When IrCl3* → IrCl2* + Cl* on Ir(111) already carrying 15.5 × 10¹⁴ Zn adatoms/cm² (1.03 nm² cell) is calculated with rev-vdW-DF2 (remark: this method missed its lab check on clean surfaces' barriers; it may split as it lands), the forward activation barrier from the adsorbed reactant is 0.14 eV.